Calculated properties

According to r2SCAN+rVV10, Cr(CO)6 adsorbed on hydroxylated α-Al2O3(0001) with 15.3 × 10¹⁴ bridging OH per cm² (non-dissociative adsorption, θ = 0.73 nm⁻²) (remark: not checked against measurements) has an adsorption energy, negative when adsorption is favourable of -0.45 eV.
At the r2SCAN+rVV10 level, aniline adsorbed on TiN(111), with a full layer of O in the places of the next N (coverage 1.08 per nm², intact) (remark: not checked against measurements; an idealized termination; a bond of the surface opens) shows an adsorption energy, negative when adsorption is favourable of -0.92 eV.
According to rev-vdW-DF2, the H2S adsorption complex on clean Ir(111) (non-dissociative adsorption, θ = 0.98 nm⁻²) (remark: the same calculation in r2SCAN+rVV10 missed its lab check; at best metastable, as a reacted form is lower in r2SCAN+rVV10) has an adsorption energy, negative when adsorption is favourable of -1.07 eV.
At the rev-vdW-DF2 level, atomic H adsorbed on bare NiSi(010), in the setting Pnma, whose b is the shortest axis (coverage 0.89 per nm²) (remark: not checked against measurements; may include a relaxation of the slab itself; the thin slab distorts; the surface is metastable, as it has a lower form) shows an adsorption energy, negative when adsorption is favourable of -2.95 eV and an E_ads (vs. ½ H2) of -0.52 eV.
According to r2SCAN+rVV10, BuSH adsorbed on bare CoSi2(111), ending in a Si-Co-Si trilayer (non-dissociative adsorption, θ = 0.91 nm⁻²) (remark: not checked against measurements) has an adsorption energy, negative when adsorption is favourable of -1.29 eV.
According to HSE06-D3//r2SCAN+rVV10, CF2/m-ZrO2(-111) (clean surface) (non-dissociative adsorption, θ = 0.75 nm⁻²) (remark: not checked against measurements; partly dissociated, with a bond stretched by over 18%; at best metastable, as a reacted form is lower in r2SCAN+rVV10; a bond of the surface opens) has an adsorption energy, negative when adsorption is favourable of -2.14 eV.
According to rev-vdW-DF2, surface-bound HF on aluminum-terminated Al3Ta(110) (remark: this method missed its lab check) has a surface binding energy of the adsorbate, E_b (negative if bound) of -0.30 eV.
According to rev-vdW-DF2, MoOCl4 adsorbed on W(110)-(2×1)-O with 0.5 ML O in threefold hollows (non-dissociative adsorption, θ = 0.88 nm⁻²) (remark: not checked against measurements; partly dissociated, with a bond stretched by over 18%; at best metastable, as a reacted form is lower in r2SCAN+rVV10; a bond of the surface opens) has an adsorption energy, negative when adsorption is favourable of -2.54 eV.
According to vdW-DF2, In(EtCp) adsorbed on bare Cu(111) (coverage 1.14 per nm², intact) (remark: the same calculation in r2SCAN+rVV10 missed its lab check) has an adsorption energy, negative when adsorption is favourable of -0.68 eV.
According to r2SCAN+rVV10, Cl2-adsorbed hydroxylated m-HfO2 (-111) surface, 2.3 bridging and 2.3 terminal OH groups/nm² (non-dissociative adsorption, θ = 0.76 nm⁻²) (remark: not checked against measurements) has an adsorption energy, negative when adsorption is favourable of -0.76 eV.
According to RPBE//rev-vdW-DF2, CH3NH2 adsorbed on the Mo(110) surface (remark: the same calculation in rev-vdW-DF2 missed its lab check) has a surface binding energy of the adsorbate, E_b (negative if bound) of -0.66 eV and a formation energy w.r.t. CH4(g) + NH3(g) + H2(g) of 0.51 eV.
According to RPBE-D3//r2SCAN+rVV10, GaMe3 adsorbed on Si(100)-(2×1), with one NH2 and one H on each dimer, and every NH2 on the same side of the row (non-dissociative adsorption, θ = 0.85 nm⁻²) (remark: not checked against measurements) has an adsorption energy, negative when adsorption is favourable of -0.84 eV.
According to optB88-vdW//rev-vdW-DF2, the CH3 adsorbate on the mixed molybdenum/nitrogen termination of beta-Mo2N(001) (remark: the same calculation in rev-vdW-DF2 missed its lab check) has a surface binding energy of the adsorbate, E_b (negative if bound) of -2.22 eV and a formation energy relative to CH4(g) and H2(g) of 0.19 eV.
At the optB88-vdW//rev-vdW-DF2 level, MoCl3 adsorbed on Si-terminated Mo5Si3(110) (remark: the same calculation in rev-vdW-DF2 missed its lab check) shows a surface binding energy of the adsorbate, E_b (negative if bound) of -4.79 eV and a formation energy E_f with respect to solid molybdenum and gaseous HCl and H2 of -4.00 eV.
At the rev-vdW-DF2 level, SiCl(CH3)3 adsorbed on the Ni(111) surface (remark: this method missed its lab check) shows a surface binding energy of the adsorbate, E_b (negative if bound) of -0.57 eV and a ΔE_f [CH4(g)/SiH4(g)/HCl(g)/H2(g) reference] of -0.92 eV.
According to HSE06-D3//r2SCAN+rVV10, N,N'-diisopropyl-N'',N''-dimethylguanidine adsorbed on α-cristobalite SiO2(101) with 4.9 single silanols per nm² (non-dissociative adsorption, θ = 0.61 nm⁻²) (remark: the same calculation in r2SCAN+rVV10 missed its lab check; at best metastable, as a reacted form is lower in r2SCAN+rVV10) has an adsorption energy, negative when adsorption is favourable of -1.27 eV.
At the RPA@PBEsol//r2SCAN+rVV10 level, H2S adsorbed on bare diamond(100), with symmetric dimers (2×1) (coverage 0.99 per nm², intact) (remark: this method missed its lab check; at best metastable, as a reacted form is lower in r2SCAN+rVV10) shows an adsorption energy, negative when adsorption is favourable of -0.14 eV.
According to HSE06-D3//r2SCAN+rVV10, Ta(NMe2)5 adsorbed on β-Si3N4(0001) with 6.0 NH2 and 6.0 NH per nm² (non-dissociative adsorption, θ = 0.67 nm⁻²) (remark: not checked against measurements) has an adsorption energy, negative when adsorption is favourable of -0.80 eV.
According to RPBE//rev-vdW-DF2, Ru(chd)(CO)3 adsorbed on Ru(0001) precovered with 10.1 H per nm² (1.59 nm² cell, chd: 1,3-cyclohexadiene) (remark: the same calculation in rev-vdW-DF2 missed its lab check on clean surfaces; the search may have missed a lower arrangement of the layer) has a surface binding energy of the adsorbate, E_b (negative if bound) of -0.49 eV and an adsorption energy relative to that on the clean surface (positive = destabilized) of 0.71 eV.
According to r2SCAN+rVV10, CF4 on a Si0.5Ge0.5(100) slab with Si-bound OH and Ge-bound H on each dimer, on alternating sides of the row (non-dissociative adsorption, θ = 0.82 nm⁻²) (remark: not checked against measurements; one random arrangement of the alloy) has an adsorption energy, negative when adsorption is favourable of -0.25 eV.
According to HSE06-D3//r2SCAN+rVV10, N2 on the rutile SnO2(110) facet, hydroxylated with 4.7 terminal and 4.7 bridging OH per nm² (non-dissociative adsorption, θ = 0.78 nm⁻²) (remark: not checked against measurements; depends on the slab's thickness) has an adsorption energy, negative when adsorption is favourable of -0.17 eV.
At the vdW-DF2 level, TiCl4 adsorbed on bare Pd(111) (coverage 0.95 per nm², intact) (remark: the same calculation in r2SCAN+rVV10 missed its lab check) shows an adsorption energy, negative when adsorption is favourable of -0.81 eV.
According to RPBE-D3//r2SCAN+rVV10, NEt3 adsorbed on bare α-MoO3(010) (coverage 0.77 per nm², intact) (remark: the gap nearly closes, so it's sensitive to the cell and method) has an adsorption energy, negative when adsorption is favourable of -0.70 eV.
According to optB88-vdW//rev-vdW-DF2, MoOI on a tetragonal MoSi2(110) surface terminated by both Mo and Si atoms (remark: the same calculation in rev-vdW-DF2 missed its lab check) has a surface binding energy of the adsorbate, E_b (negative if bound) of -5.57 eV and a formation energy relative to Mo(s), HI(g), H2O(g) and H2(g) of -2.42 eV.
At the r2SCAN+rVV10 level, pyrrole adsorbed on 4H-SiC(0001), with one OH on each top Si atom (non-dissociative adsorption, θ = 1.02 nm⁻²) (remark: not checked against measurements; an idealized termination) shows an adsorption energy, negative when adsorption is favourable of -0.47 eV.
At the RPBE-D3//r2SCAN+rVV10 level, Ga(NMe2)3 adsorbed on fluorinated bixbyite In2O3(111), with 10.1 F per nm² (coverage 0.56 per nm², intact) (remark: not checked against measurements; the gap nearly closes, so it's sensitive to the cell and method; one of several forms of this termination; counts from the monomer, though the vapour can be largely dimers; a bond of the surface opens) shows an adsorption energy, negative when adsorption is favourable of -2.51 eV.
According to HSE06-D3//r2SCAN+rVV10, thiophene adsorbed on bare anatase TiO2(101) (non-dissociative adsorption, θ = 0.86 nm⁻²) (remark: not checked against measurements) has an adsorption energy, negative when adsorption is favourable of -0.85 eV.
At the optB88-vdW//rev-vdW-DF2 level, CpH adsorbed on Al/Ni-terminated NiAl(110) (remark: the same calculation in rev-vdW-DF2 missed its lab check) shows a surface binding energy of the adsorbate, E_b (negative if bound) of -0.52 eV and a formation energy relative to CH4(g) and H2(g) of 5.45 eV.
According to rev-vdW-DF2, IrH(PF3)4 adsorbed on Si-terminated IrSi(011) (axes b < a < c) precovered with 5.1 Cl per nm² (supercell area of 1.57 nm²) (remark: this method missed its lab check on clean surfaces) has a surface binding energy of the adsorbate, E_b (negative if bound) of -0.38 eV.